Computed values

## monoclinic Ga₂O₃, Si–C complex (Si_Ga–C_O)
r2SCAN results
metastable transition level ε(4+/3+) measured from the VBM: 0.96 eV
metastable transition level ε(3+/2+) measured from the VBM: 1.28 eV
metastable transition level ε(2+/+) measured from the VBM: 0.69 eV

## monoclinic HfO₂, W–S complex (W_Hf–S_O)
r2SCAN results
remark: S_O–W_Hf(+6) may not be converged; the host may rearrange around S_O–W_Hf(+6); a level of S_O–W_Hf may be missing
metastable transition level ε(7+/6+) measured from the VBM: -0.55 eV
metastable transition level ε(6+/5+) measured from the VBM: 0.87 eV

## wurtzite GaN, Ga–Sc complex (Gaᵢ–Sc_Ga)
HSE06 results
remark: the host may rearrange around Sc_Ga–Ga_i(0); the host may rearrange around Sc_Ga–Ga_i(-1)
metastable transition level ε(0/-) measured from the VBM: 2.79 eV
metastable transition level ε(0/-) measured down from the CBM: 0.41 eV

## monoclinic ZrO2 [P21/c], Ge on Zr's site next to Sr on Zr's site
r2SCAN results
remark: the host may rearrange around Ge_Zr–Sr_Zr(0)
metastable transition level ε(0/-) measured from the VBM: 0.77 eV

## Si2N2O [Cmc21], vacancy of N next to interstitial H
HSE06 results
remark: v_N–H_i(0) can rearrange into a lower defect; v_N–H_i can rearrange into a lower defect
metastable transition level ε(+/0) measured from the VBM: 1.11 eV
metastable transition level ε(+/0) measured down from the CBM: 5.50 eV
metastable transition level ε(0/-) measured from the VBM: 5.44 eV
metastable transition level ε(0/-) measured down from the CBM: 1.17 eV

## InGaZnO4 [P2/m], Ga on Zn's site next to N on O's site, an ordered alloy
HSE06 results
remark: Ga_Zn–N_O(+4) may not be converged
metastable transition level ε(4+/3+) measured from the VBM: 0.77 eV
metastable transition level ε(4+/3+) measured down from the CBM: 2.21 eV

## hafnon (HfSiO₄), N–Al complex (N_O–Al_Si)
HSE06 results
remark: Al_Si–N_O(+6) has rearranged away from the named sites; Al_Si–N_O(+6) may not be converged
metastable transition level ε(6+/5+) measured from the VBM: 1.08 eV
metastable transition level ε(6+/5+) measured down from the CBM: 6.16 eV

## quartz-type GeO₂, P atom occupying a Ge lattice site
r2SCAN results
remark: the host may rearrange around P_Ge(-1)
metastable transition level ε(0/-) measured from the VBM: 3.30 eV

## ordered Hf₀.₅Zr₀.₅O₂ [Pc, no. 7], Ga–Ga complex (Ga_Hf–Ga_Hf), chemically ordered alloy
r2SCAN results
metastable transition level ε(-/2-) measured from the VBM: 0.60 eV
metastable transition level ε(2-/3-) measured from the VBM: 4.70 eV

## alpha-Al2O3 [R-3c], C on O's site next to C on O's site
r2SCAN results
remark: a level of C_O–C_O may be missing
metastable transition level ε(3+/2+) measured from the VBM: -0.11 eV
metastable transition level ε(2-/3-) measured from the VBM: 5.40 eV

## bixbyite In₂O₃ [Ia-3, no. 206], vacancy–Zn complex (Vac_In–Zn_In)
r2SCAN results
metastable transition level ε(2-/3-) measured from the VBM: 1.61 eV

## hexagonal La₂O₃, vacancy–Hf complex (Vac_La–Hf_La)
HSE06 results
metastable transition level ε(0/-) measured from the VBM: 2.27 eV
metastable transition level ε(0/-) measured down from the CBM: 3.03 eV
metastable transition level ε(-/2-) measured from the VBM: 1.08 eV
metastable transition level ε(-/2-) measured down from the CBM: 4.23 eV

## zircon-type ZrSiO₄, H–H complex (Hᵢ–Hᵢ)
HSE06 results
metastable transition level ε(2+/+) measured from the VBM: 5.41 eV
metastable transition level ε(2+/+) measured down from the CBM: 1.04 eV
metastable transition level ε(+/0) measured from the VBM: 2.30 eV
metastable transition level ε(+/0) measured down from the CBM: 4.15 eV
metastable transition level ε(0/-) measured from the VBM: 6.13 eV
metastable transition level ε(0/-) measured down from the CBM: 0.32 eV

## zincblende InP, Se–O complex (Se_P–O_P)
HSE06 results
remark: the host may rearrange around O_P–Se_P(0)
metastable transition level ε(+/0) measured from the VBM: 0.83 eV
metastable transition level ε(+/0) measured down from the CBM: 0.52 eV

## fluorite CaF₂, Y–Na complex (Y_Ca–Na_Ca)
r2SCAN results
metastable transition level ε(0/-) measured from the VBM: 8.11 eV

## β-Si₃N₄ [P6₃/m, no. 176], Si–Ge complex (Si_N–Ge_Si)
r2SCAN results
remark: some electrons of Ge_Si–Si_N(-3) may be the host's own; Ge_Si–Si_N can rearrange into a lower defect
metastable transition level ε(2-/3-) measured from the VBM: 4.55 eV